* TaWN2 (space group Pc, monoclinic): TM (remark: doubtful: it includes the strain energy of another functional's geometry) mixing enthalpy with respect to I41md WN and I41md TaN -3.806 meV/atom